Calculated properties

α-cristobalite SiO2(101) with 4.9 single silanols per nm², O atom (in C4H8O; bonded to C, and to Si of the surface) of reacted butanal (turned into C4H9O2 (with OH from the slab, on Si)), coverage 0.61 per nm² | HSE06 ΔSCF on r²SCAN+rVV10 geometries (remark: not checked against measurements; other products may be lower) | core-level O 1s binding-energy shift (relative to O bonded to C in gaseous butanal) -0.44 eV
surface-fluorinated (-111)-oriented monoclinic HfO2 (fluorine areal density 18.3 nm⁻²), Si atom (bonded to 3 C and Cl) of intact adsorbed SiMe3Cl, coverage = 0.76/nm2 | PBEsol ΔSCF on r²SCAN+rVV10 geometries (remark: not checked against measurements; the surface is metastable, as it has a lower form; a bond of the surface opens) | core-level Si 2p3/2 binding-energy shift (relative to Si bonded to 3 C and Cl in gaseous SiMe3Cl) 1.07 eV
Si2N2O (space group Cmc21), N on O's site next to interstitial H, charge +1, spin 1/2, about Cs symmetry, nucleus: N with 3 Si at 1.70 to 1.74 Å, 2.7 Å from the atom with the most spin, mean of 2 alike | DD-PBE0 on HSE06 geometries | isotropic ¹⁴N hyperfine coupling a 8.52 MHz | axial ¹⁴N hyperfine coupling b (A∥ = a + 2b) 6.25 MHz | quadrupole coupling eQVzz/h of ¹⁴N -1.52 MHz | net spin on the atom (in its Voronoi cell) 0.111 electrons
perovskite cell of 8 SrTiO3 units with 2 of its strontium atoms replaced by barium, one quasi-random cell, stress-free, space group Cm, pseudocubic axes a ≤ b ≤ c, single domain at 0 K and fixed strain | LDA (remark: the same calculation in r2SCAN+rVV10 missed its lab check; seems to include a switch that may be irreversible; the cell is polar, so this may be a frozen ferroelectric's response; its symmetry isn't settled; omits the quantum motion that keeps real SrTiO3 non-polar) | permittivity between fields of ±1 MV/cm (along a) 234 | polarization induced by 1 MV/cm (along a, in the stiffer sense) 14.26 μC/cm² | energy density stored at 1 MV/cm (along a, in the stiffer sense) 5.18 J/cm³ | polarization induced by 1 MV/cm (along a, in the softer sense) 26.94 μC/cm² | energy density stored at 1 MV/cm (along a, in the softer sense) 4.95 J/cm³
gas-phase reaction Rh(acac) + CH4 → RhH(acac)(CH3), acac: acetylacetonate | transition-state theory with Eckart tunneling on ωB97M-V//ωB97X-D3(BJ) (remark: this method missed its lab check on rates; a ground state's spin is unsure; needs a change of spin, so may be far slower; overstated, as the saddle lies below the reactants; may be far slower at low pressure) | log10 of the reaction probability per collision (100 °C, singlet path, high-pressure limit) -3.3 | log10 of the reaction probability per collision (200 °C, singlet path, high-pressure limit) -3.5 | log10 of the reaction probability per collision (300 °C, singlet path, high-pressure limit) -3.6 | log10 of the reaction probability per collision (400 °C, singlet path, high-pressure limit) -3.7
one adsorbed Co atom on an Rh(111) substrate | PBEsol (remark: the same calculation in r2SCAN+rVV10 missed its lab check on barriers) | hopping diffusion barrier in the easiest direction 0.208 eV
α-PbO2-type TiO2 with 1 Ca for Ti and 2 Ta for Ti in 16 formula units, lowest arrangement found, stress-free | r²SCAN+rVV10 (remark: this method missed its lab check; the rutile cell can't hold a distortion that may lower it; these methods wrongly put other TiO2 phases below rutile; the α-PbO2-type cell's phonons weren't tested) | energy relative to the rutile phase -42.4 meV per formula unit
indium(III) arsenide, H atom occupying an As lattice site (H_As) | r²SCAN+rVV10 with HSE06 band edges (remark: spin-orbit coupling matters here, and is left out; a charge may not be stable; a lower state may be missing; this method missed its lab check) | transition level above valence band (+2/0) 0.33 eV | transition level below conduction band (+2/0) 0.10 eV
TlCu2Te2 (space group I4/mmm), r2SCAN structure | r²SCAN with spin–orbit coupling + Boltzmann transport with a constant mean free path (remark: the same calculation in r2SCAN missed its lab check; the mean Hall coefficient's sign depends on the scattering that is assumed; so anisotropic that a polycrystal's value can lie far from the mean) | ordinary weak-field Hall coefficient at 295 K (negative if electron-like) (field along a) 0.272 ×10⁻¹⁰ m³/C | ordinary weak-field Hall coefficient at 295 K (negative if electron-like) (field along c) 5.38 ×10⁻¹⁰ m³/C | ordinary weak-field Hall coefficient at 295 K (negative if electron-like) (averaged over directions) 1.97 ×10⁻¹⁰ m³/C
Ti_S point defect in suspended monolayer 2H-MoS2 | HSE06 | most stable charge with Fermi level in mid gap 0.00 e | highest stable charge 1 e | lowest stable charge -1 e
an O vacancy near the interface of amorphous HfO2 on amorphous In2O3, 5.4 Å into the amorphous HfO2 from interface 1, total charge +1, reaction: H in the O vacancy → the vacancy + H on a nearby anion | HISS (remark: one path at one site in one model; an end point may not be fully relaxed; not checked against measurements) | forward barrier 2.53 eV
clean Si(111)-2×2 with adatoms, band of the Si-Cl stretch of Cl bonded to Si (2 modes per cell) at the reacting site after the step SiH2Cl2(g) → SiH2Cl* + Cl* (at an adatom and the nearest rest atom (bare Si and bare Si)), 1.5 nm² cell | r²SCAN+rVV10 (remark: not checked against measurements; this method's intensities are noisy on Si and Ge, and weak ones by twofold or more; the product may have lower forms) | infrared intensity (per cell, field normal to the surface) 74 km/mol
CH3OH* -> CH2OH* + H* on γ-TiAl(110) with Al termination | RPBE//rev-vdW-DF2 (remark: not checked against measurements) | reaction energy (each species adsorbed separately) 0.26 eV
the coincidence interface of RuAl(110) with Ti-terminated TiN(111), matched at 13:21 surface cells, rotated by 11.3°, TiN strained by 1.7% and -1.2% | RPBE (remark: not checked against measurements; an idealized interface) | work of cleaving inside the RuAl, leaving its interfacial layer attached 3.51 J/m²
silicon-rich hydrogenated amorphous silicon nitride (SiN:H) with 13% H (modelled as Si52N56H16), reaction Si-N + NH3 → Si-NH2 + H-N of one molecule with one Si-N bond, at one 1.78 Å bond picked as typical, with the attacked Si bonded to 3 N and 1 Si, and the leaving N to 3 Si at angles of 116° and 122° to the bond, at the transition state | r²SCAN+rVV10 (remark: the glass is a bond-switching model; the attacked bond doesn't fully break) | Bader charge of the attacked Si 2.53 e | Bader charge of the leaving N -2.15 e | Bader charge of the molecule's N -1.46 e | Bader charge of the transferred H 0.50 e
O vacancy near the interface of HfO2/SiO2 on the Si(001) substrate, site bound to 3 Hf in a-HfO2, 1.6 Å away from interface 2, the first between SiO2 and HfO2 | r2SCAN (remark: one site in one model; one charge is only metastable; the glass itself may hold the carrier; the defect moves or rebonds away from this site; the same calculation in HSE06 missed its lab check) | transition level above valence band of Si (+1/0) 1.07 eV | transition level above valence band of Si (0/-1) 1.66 eV